Calculated properties

PBEsol run on 2D In₂S₃ monolayer of the α-In₂Se₃ structure type, at -1% biaxial strain, in a form with sixfold metals and the middle anion centred (AbCaB), on the polar form's lattice (remark: not checked against measurements) finished: energy relative to the polar form = -23.13 meV per 5-atom cell
PBEsol run on an α-In2Se3-type monolayer of In2Se3, at +2% biaxial strain, in a form with sixfold metals and the middle anion moved along a lattice vector, on the polar form's lattice (remark: not checked against measurements) finished: energy relative to the polar form = 51.68 meV per 5-atom cell
r2SCAN+rVV10 run on 2D Ga₂Se₃ monolayer of the α-In₂Se₃ structure type, at +2% biaxial strain, in a form with sixfold metals and the middle anion centred (AbCaB), on the polar form's lattice (remark: not checked against measurements) finished: energy relative to the polar form = 553.69 meV per 5-atom cell
LDA run on an α-In2Se3-type monolayer of Ga2S3, at -4% biaxial strain, in a form with sixfold metals and the middle anion moved towards a lower metal, on the polar form's lattice (remark: not checked against measurements) finished: energy relative to the polar form = 45.36 meV per 5-atom cell